BiSbSe$_{3}$, two-dimensional (2D) nanosheet; LDA; ionization energy: 5.81 eV
MnBr$_{2}$, two-dimensional (2D) nanosheet, +1.5% in-plane biaxial strain; PBEsol; ionization energy: 5.85 eV
InGe$_{2}$SbS$_{5}$, two-dimensional (2D) nanosheet; SCAN (remark: doubtful); ionization energy: 5.50 eV
SnSe, sheet; revPBE; ionization energy: 4.40 eV
Ge2S3Se, sheet; r2SCAN (remark: doubtful); ionization energy: 6.16 eV
MoWSe$_{3}$Te, two-dimensional (2D) nanosheet, +1.5% in-plane uniaxial strain perpendicular to the shortest lattice vector; r2SCAN (remark: doubtful); ionization energy: 5.51 eV
SnO, two-dimensional (2D) nanosheet; HSE06@PBE; ionization energy: 6.14 eV
MoS$_{2}$, two-dimensional (2D) nanosheet, +1.2% in-plane biaxial strain; RPBE; ionization energy: 5.65 eV